| Crystal | Symmetry | System | Method | Formation energy E_f [eV] |
|---|---|---|---|---|
| Sn2RhCa | Cmcm | neutral calcium vacancy, μ_Ca at the Ca-rich limit | r2SCAN | 2.58 |
| SnCdAg2SeS3 | Cm | neutral selenium vacancy, μ_Se at the Se-rich limit | r2SCAN+rVV10 | 1.63 |
| OsNiBa2O6 | P-3m1 | neutral oxygen vacancy, μ_O at the O-rich limit | r2SCAN | 3.05 |
| CaAgAsO4 | Cmcm | neutral O vacancy, O-rich | r2SCANh | 2.50 |